Simulation summary

Crystal  Space group  System  Functional  Remark  Result
amorphous Al2O3 on amorphous InGaZn4O7  -  In atom (bonded to 5 O at 2.05 to 2.15 Å; 2.3 Å from the defect's centre; 2.1 Å into the amorphous InGaZn4O7 from the interface) at an O vacancy (charge +2; 1.4 Å into the amorphous InGaZn4O7 from the interface) in a stack  HSE06 ΔSCF  atoms' shifts narrowly missed their lab check; one small model of the interface  In 3d BE shift (reference: mean peak position inside the amorphous InGaZn<sub>4</sub>O<sub>7</sub>, defect absent) 0.42 eV
a-InGaZnO (In:Ga:Zn = 10:1:1)  -  In atom (neighbours O at 2.08, 2.12, 2.14, 2.17 and 2.26 Å; nearest metal Zn at 2.92 Å; 2.4 Å from the defect) at an O vacancy (charge +2; the missing O was bonded to 4 In; nearest metals In at 2.1 Å, In at 2.4 Å, In at 2.4 Å, In at 2.7 Å and In at 3.6 Å)  r²SCAN ΔSCF  not checked against measurements; a learned potential made the glass; without the cell's charged background, about 0.2 eV higher per unit of positive charge  In 3d core-level binding energy shift relative to the In average in the defect-free film 0.20 eV
a-InGaZnO (In:Ga:Zn = 3:1:1)  -  In atom (with a share of the trapped electrons; neighbours O at 2.01, 2.15, 2.17 and 2.36 Å; nearest metal Ga at 2.63 Å; 1.63 Å from the defect) at an O vacancy with one H 4.0 Å away (charge -1; as H on metal; the missing O was bonded to 2 In and 2 Zn; the metals nearest to the vacant site are Ga at 1.6 Å, In at 1.6 Å, Zn at 2.1 Å, Ga at 3.2 Å and Zn at 3.4 Å)  HSE06 ΔSCF on r²SCAN geometries  not checked against measurements; a learned potential made the glass; it may ionize in a larger cell; metals trap two of the electrons, and in HSE06 such forms are almost never as stable as charge +1; without the cell's charged background, about 0.2 eV higher per unit of positive charge  In 3d core-level binding energy shift relative to the In average in the defect-free film -0.86 eV
a-SiO<sub>2</sub> on a-InGaZnO<sub>4</sub> (model 2)  -  In atom (bonded to 1 H at 1.91 Å and 5 O at 2.08 to 2.37 Å; bonded to the added H; 2.6 Å into the amorphous InGaZnO4 from the interface) at an O vacancy with added H (charge +1; 1.0 Å into the amorphous InGaZnO4 from the interface) in a stack  HSE06 ΔSCF  atoms' shifts narrowly missed their lab check; one small model of the interface; includes a wider rearrangement of the stack  In 3d binding energy shift with respect to the same atom without the defect 0.43 eV
a-InGaZnO (In:Ga:Zn = 4:1:1)  -  In atom (neighbours O at 2.12, 2.14, 2.15, 2.17 and 2.24 Å; H at 2.07 Å; nearest metal In at 3.18 Å; 2.07 Å from the defect) at an O vacancy holding two H (charge +2; as one H on metal and a hydroxyl; the missing O was bonded to 3 In; nearest metals In at 2.1 Å, In at 2.1 Å, In at 2.2 Å, In at 3.0 Å and In at 3.5 Å)  r²SCAN ΔSCF  not checked against measurements; a learned potential made the glass; the structure isn't a minimum in HSE06; without the cell's charged background, about 0.2 eV higher per unit of positive charge  In 3d core-level binding energy shift relative to the In average in the defect-free film 0.23 eV
CuAu-I ordered In<sub>0.5</sub>Ga<sub>0.5</sub>As  P-4m2  substitutional Cd impurity at the Ga site, In and Ga in alternate (001) planes (the real alloy is mostly random), charge -1, atom: In with 4 As at 2.59 to 2.64 Å, 4.2 Å from the defect  r²SCAN ΔSCF  such values missed their lab check, which had only other elements; one k-point can split like atoms by about 0.3 eV  In 3d BE shift vs. pristine crystal -0.25 eV; initial-state term of ΔE<sub>B</sub>(In 3d) (defective minus perfect crystal) -0.25 eV; final-state contribution to the In 3d core-level shift relative to the perfect crystal 0.00 eV
amorphous In-Ga oxide (In:Ga = 1:1)  -  In atom (neighbours O at 2.08, 2.08, 2.10, 2.14 and 2.28 Å; nearest metal In at 3.03 Å; 2.28 Å from the defect) at an O vacancy (charge +2; the missing O was bonded to 1 In and 2 Ga; nearest metals Ga at 2.1 Å, In at 2.3 Å, Ga at 2.4 Å, Ga at 3.0 Å and In at 3.5 Å)  r²SCAN ΔSCF  not checked against measurements; a learned potential made the glass; without the cell's charged background, about 0.2 eV higher per unit of positive charge  In 3d core-level binding energy shift relative to the In average in the defect-free film 0.29 eV
amorphous In-Ga oxide (In:Ga = 1:5)  -  In atom (with a share of the trapped electrons; neighbours O at 2.14, 2.31, 2.38, 2.38 and 2.39 Å; nearest metal Ga at 2.66 Å; 1.99 Å from the defect) at an O vacancy (charge 0; the missing O was bonded to 1 In and 2 Ga; nearest metals Ga at 1.4 Å, In at 2.0 Å, Ga at 2.7 Å, Ga at 2.9 Å and Ga at 3.3 Å)  r²SCAN ΔSCF  not checked against measurements; a learned potential made the glass  In 3d core-level binding energy shift relative to the In average in the defect-free film -0.32 eV
a-InGaZnO (In:Ga:Zn = 2:1:1)  -  In atom (neighbours O at 2.13, 2.16, 2.17 and 2.28 Å; H at 1.75 Å; nearest metal Ga at 3.16 Å; 1.75 Å from the defect) at two interstitial H from a split H2 (charge 0; as one H on metal and a hydroxyl; the metals nearest to either H are In at 1.7 Å, Zn at 2.5 Å, Ga at 2.6 Å, In at 2.6 Å and Ga at 3.0 Å)  HSE06 ΔSCF on r²SCAN geometries  not checked against measurements; a learned potential made the glass; the structure isn't a minimum in HSE06  In 3d core-level binding energy shift relative to the In average in the defect-free film -0.16 eV
amorphous indium zinc oxide with an atomic In:Zn ratio of 2:1  -  In atom (neighbours O at 2.04, 2.12, 2.14 and 2.36 Å; H at 1.81 Å; nearest metal In at 3.09 Å; 1.81 Å from the defect) at an O vacancy holding one H (charge +1; as H on metal; the missing O was bonded to 3 In; nearest metals In at 2.0 Å, In at 2.3 Å, In at 2.4 Å, In at 3.1 Å and In at 3.2 Å)  HSE06 ΔSCF on r²SCAN geometries  not checked against measurements; a learned potential made the glass; the structure isn't a minimum in HSE06; without the cell's charged background, about 0.2 eV higher per unit of positive charge  In 3d core-level binding energy shift relative to the In average in the defect-free film 0.52 eV
a-Al<sub>2</sub>O<sub>3</sub>/a-InGaZnO<sub>4</sub> stack  -  In atom (bonded to 5 O at 2.08 to 2.44 Å; 2.4 Å from the defect's centre; 6.0 Å into the amorphous InGaZnO4 from the other interface) at an O vacancy with added F (charge +1; 6.0 Å into the amorphous InGaZnO4 from the interface) in a stack  HSE06 ΔSCF  atoms' shifts narrowly missed their lab check; one small model of the interface; includes a wider rearrangement of the stack  In 3d binding energy shift with respect to the same atom without the defect 0.31 eV
amorphous indium zinc oxide with an atomic In:Zn ratio of 1:2  -  In atom (with a share of the trapped electrons; neighbours O at 2.07, 2.12, 2.21 and 2.25 Å; nearest metal Zn at 2.87 Å; 2.32 Å from the defect) at an O vacancy holding one H (charge -1; as H on metal; the missing O was bonded to 3 In and 1 Zn; nearest metals In at 2.2 Å, In at 2.2 Å, Zn at 2.3 Å, In at 2.3 Å and In at 3.1 Å)  r²SCAN ΔSCF  not checked against measurements; a learned potential made the glass; it may ionize in a larger cell; metals trap two of the electrons, and in HSE06 such forms are almost never as stable as charge +1; without the cell's charged background, about 0.2 eV higher per unit of positive charge  In 3d core-level binding energy shift relative to the In average in the defect-free film -0.53 eV